First-principles data

GeN8Si4Sn [Pm]
functional: r2SCAN
calculated E_g: 3.32 eV

CaPt3Si [I4mm]
functional: HSE03
calculated E_g: 0.00 eV

Ca2Cu9Sc(100) slab [C2/m], film 4.1 angstroms in thickness
functional: HSE06
calculated E_g: 0.00 eV

C3Cd2HgN6 [C2/m]
functional: PBEsol
calculated E_g: 1.30 eV

AlO3Sc, (010) film, ca. 8 Å thick, in the ordered crystal's own setting, outermost Sc sites occupied by In
functional: HSE06
calculated E_g: 3.00 eV

AuCu4(110) slab [I4/mmm], film 7.7 angstroms in thickness
functional: OFR2
calculated E_g: 0.00 eV

KNaPdS2 [Cmc2_1]
functional: HISS
calculated E_g: 2.79 eV

BrHNa2O(010) slab [P2_1/m], film 7.4 angstroms in thickness
functional: HSE06
calculated E_g: 5.10 eV

BaS3Te(001) slab [Pnma], film 22.0 angstroms in thickness
functional: HISS
calculated E_g: 3.17 eV

Ba2GeBi2 [C2/m], (010) surface, 4.6 Å film
functional: HSE06
calculated E_g: 0.00 eV

TaCu5, (101) film, about 10 Å thick ({301} on the underlying tetragonal axes), with Ag for the outermost Cu
functional: HSE06
calculated E_g: 0.00 eV

LaYMo2O8 [I-4m2]
functional: PBEsol
calculated E_g: 0.00 eV

FLaO3Se(010) slab [P2_1/m], film 14.7 angstroms in thickness
functional: HSE06
remark: doubtful: the cells may differ in a second way, such as a distortion that only some of them made, so their differences needn't come from the stated change
calculated E_g: 5.63 eV

Si4Ta3Ti [Cmc2_1]
functional: HSE12s+SOC
calculated E_g: 0.00 eV

As3In5PSb(100) slab [Imm2], film 8.7 angstroms in thickness
functional: HSE06
calculated E_g: 1.25 eV

ordered Sc2Te1.75Se1.25 [Pm]
functional: r2SCAN
calculated E_g: 0.29 eV